clean amorphous InGaZnO4, In atom (bonded to 3 N, and to 2 O of the surface) of intact adsorbed In(NMe2)3, at a coverage of 0.86/nm² by r2SCAN ΔSCF on r2SCAN+rVV10 geometries (remark: its lab check passed, but had no case like this; one small patch, and a learned potential made the glass) -> In 3d5/2 BE shift from the substrate signal 0.32 eV, initial-state contribution to the In 3d5/2 core-level shift relative to the substrate peak 0.47 eV, final-state component of the In 3d5/2 CLS (referenced to the substrate line) -0.15 eV
cobalt disilicide (Fm-3m), freestanding 1.24-nm-thick (100)-oriented thin film, thickness 9 atomic layers, two Si-terminated surfaces, plus an ordered top-side Cl adlayer, areal density 7.1 at./nm² by RPBE on rescaled r2SCAN geometries (remark: this method missed its lab check on elements' work functions) -> average work function of the top and bottom surfaces 5.05 eV
the second transition state in the aqueous cleavage of the Si-O bond of Si(OH)3-OSi(OH)3 (a cluster model of SiO2) by water (helped by ethylenediamine), 3 further explicit waters, etchant at 1 mol/L, associative path; at this point: Si-O breaks by B3LYP-D4/C-PCM -> Si–O distance to the leaving group 2.207 Å, magnitude of the imaginary frequency ν‡ 150 cm⁻¹
the reaction Ir(Me-amd)(CO)* → Ir(CO)* + Me-amd* on Al/Ir-terminated IrAl(110), Me-amd: N,N'-dimethylacetamidinate by rev-vdW-DF2 (remark: this method missed its lab check) -> ETS − EIS, with the adsorbed reactant as initial state 0.50 eV
gaseous Hnacnac⁺, doublet, cation of: N,N'-dimethyl-2,4-pentanediimine (enamine) by ωB97X-D3(BJ) -> r(N–H) 1.041 Å
isolated neutral Ca–Pb diatomic system, lowest state found, referenced to the free atoms by scalar-relativistic Hartree-Fock (remark: not checked against measurements; lacks spin-orbit coupling, which matters here) -> two-body interaction energy at 1.6 Å separation 24.20 eV, two-body interaction energy at 1.8 Å separation 12.73 eV, two-body interaction energy at 2 Å separation 6.857 eV, two-body interaction energy at 2.2 Å separation 3.209 eV, two-body interaction energy at 2.4 Å separation 1.059 eV, two-body interaction energy at 2.6 Å separation -0.108 eV
elementary step CH3CHCHC* → CH2CHCHC* + H* at the N/Ti-terminated (100) surface of TiN by r2SCAN+rVV10//rev-vdW-DF2 (remark: not checked against measurements) -> reaction energy E_rxn, non-interacting separate adsorbates 0.62 eV
bare monoclinic HfO2(-111), ordered monolayer of the phosphonic acid C12H11O3P (R-PO(OH)2 → RPO3H* + H*, R = biphenyl-4-yl, H* on a surface anion), 2.29 molecules per nm², 1 per cell by optB88-vdW on rev-vdW-DF2 geometries (remark: not checked against measurements) -> monolayer formation energy per molecule from the uncoated substrate and the vapor (negative values favorable) -4.27 eV
SiO2(101) (α-cristobalite, 4.9 single silanols/nm²), gain peak (mostly the O-H stretch of hydrogen-bonded OH bonded to Si) in the infrared difference spectrum (after less before, reacting groups only, field normal to the surface, 20 cm-1 line width) of the step O-H* + RuCp2 → O-Ru(C5H5)* + CpH, 1.6 nm² supercell by r2SCAN+rVV10 (remark: such values missed their lab check in r2SCAN+rVV10; the product may have lower forms) -> vibrational frequency in the harmonic approximation 3530 cm⁻¹
an intermediate of the gas-phase ligand exchange Ir(CH2CHCHCH2)Cp + AlH3 → IrH(CH2CHCHCH2) + AlH2Cp, singlet, with both the old and the new bonds by ωB97X-D3(BJ) -> entropy with respect to the infinitely separated reactants (298 K, 1 bar) -157.6 J/(mol K), Ir–Al bond length (additional bond between the reactants) 2.39 Å, Ir-Al Mayer bond order (extra bond between the reactants) 0.60, Ir–H bond length (additional bond between the reactants) 1.72 Å, Ir-H Mayer bond order (extra bond between the reactants) 0.46, sum of Hirshfeld charges on the atoms of the first reactant -0.10 e
gaseous Mo(CO)5(PMe3), name: pentacarbonyl(trimethylphosphine)molybdenum by ωB97M-V//ωB97X-D3(BJ) -> ΔE_relax (cation, neutral geometry → cation geometry) -0.36 eV
bare W(110) surface, reaction HfCp2Me2 → Hf(C5H5)2Me* + Me* (HfCp2Me2 = bis(cyclopentadienyl)dimethylhafnium) at a full inhibitor layer of pyridine (bound by pyridine → C5H4N* + ½ H2; 4.7 per nm²), less one molecule per cell,, 1.48 nm² surface unit cell by rev-vdW-DF2//r2SCAN+rVV10 (remark: not checked against measurements; an unconfirmed saddle) -> ΔETS (vs. separated reactants) 1.24 eV, Ea from the adsorbed state 2.28 eV, transition-state energy difference between the inhibited and uninhibited surfaces (inhibited − uninhibited, each at its best site) 3.12 eV
gas-phase proton-transfer reaction SiH2Cl2 + HCl → SiHCl3 + H2 by ωB97X-D3(BJ) -> reaction entropy change ΔS at 298 K and a pressure of 1 bar -29.0 J/(mol K), reaction zero-point energy change ΔE_ZPE -8.3 kJ/mol
elementary step CO2* + * → CO* + O* on Al3Ta(110) with Al termination by harmonic transition-state theory on RPBE//rev-vdW-DF2 (remark: the saddle has no imaginary mode on a rigid slab; a lower minimum than the products' lies just after the saddle) -> 300 °C reverse rate constant per site at unit coverages, log10(k/s⁻¹) 4.2
Sb in place of one Rh atom 0.8 Å below the Si-terminated MnP-type RhSi(011) surface, axes b < a < c, Sb relaxes off the site by RPBE on rescaled rev-vdW-DF2 geometries (remark: the same calculation in rev-vdW-DF2 missed its lab check on pure metals; reference state: a whole plane shifted sideways, so it may depend on the slab's size; reference state: metastable, as a structure with a displaced host atom lies lower) -> E_segr from a like site at 3.3 Å depth to this site (negative if exothermic) -1.79 eV
4H-silicon carbide (P6_3mc), lead-for-carbon substitution, at the 2b position with 4 silicon neighbors averaging 1.88 Å away, atoms exchanged with the elements in their pure form by rev-vdW-DF2 with HSE06 band edges (remark: not converged with the cell's size; not checked against measurements) -> defect formation energy at mid-gap 9.63 eV, energetically most favorable charge state, Fermi level halfway between VBM and CBM 0.00 e
chlorine-covered germanium (001) 2×1 surface, reaction SiH4(g) + Cl* → H* + SiH3Cl(g) (exchange with a surface group; the two bonds swap partners) at a surface Sn atom next to Ge, surface cell area 2.56 nm² by transition-state theory on HSE06-D3(BJ)//r2SCAN+rVV10 (remark: not checked against measurements) -> log rate (base 10, s⁻¹ per free site) with the gas at 1 Torr as the initial state, at 300 °C -6.8, log rate (base 10, s⁻¹ per free site) with the gas at 1 Torr as the initial state, at 400 °C -5.4, log rate (base 10, s⁻¹ per free site) with the gas at 1 Torr as the initial state, at 500 °C -4.3, common logarithm of the rate constant in s⁻¹ for the adsorbed reactant to cross the barrier at 300 °C 1.1, common logarithm of the rate constant in s⁻¹ for the adsorbed reactant to cross the barrier at 400 °C 2.7
atomic B adsorbed on Co(0001) by rev-vdW-DF2 -> shortest B-Co distance (adsorbate B, surface Co) 1.88 Å
GaEt3 adsorbed on a free monolayer of WSe2, not dissociated, surface concentration 0.66E14 cm-2 by r2SCAN+rVV10 (remark: not checked against measurements) -> adsorption energy (negative if bound) -0.72 eV
ordered Hf0.5Zr0.5O2 (P-1), arsenic interstitial defect, ordered alloy by G0W0 from r2SCAN + r2SCAN relaxation energies (remark: a lower state may be missing; an unsure finite-size correction; the host's gap may be too narrow; not converged with the cell's size; not checked against measurements) -> (5+/3+) charge transition level above the VBM 1.13 eV
surface reaction MoO(HCl)NCl(ads) → MoONCl(ads) + HCl(ads) on Mo/N-terminated β-Mo2N(001) by r2SCAN+rVV10//rev-vdW-DF2 (remark: this method puts whole depositions too far uphill; a bond is so stretched that an adsorbate may be little more than its pieces) -> reaction energy E_rxn, non-interacting separate adsorbates 0.02 eV
bare C54-TiSi2(001), O atom (bonded to Si and Ti of the surface; one of 2 alike) of reacted O3 (split into 3 × O (on Si and Ti)), coverage 0.64 per nm² by r2SCAN+rVV10 (remark: the thin slab distorts; the surface is metastable, as it has a lower form; other products may be lower) -> r(O_ads–Si_surf) 1.61 Å, r(O_ads–Ti_surf) 1.91 Å, height along the surface normal, measured from the adsorbate-free slab's topmost heavy atom 1.0 Å
electron-impact ion-pair formation from gas-phase NHBr2 giving NHBr⁺ and Br⁻ by B2GP-PLYP-D3(BJ)//ωB97X-D3(BJ) (remark: not checked against measurements; a ground state's spin is unsure) -> 0 K thermochemical limit for the reaction 8.49 eV
gas-phase reaction cyclo[C(CCH)CHCHCHCHCH] → cyclo[C(CCH)CHCCCHCH] + H2 by r2SCAN+rVV10//PBE0-D3(BJ) (remark: not checked against measurements) -> reaction enthalpy at 298 K 397.6 kJ/mol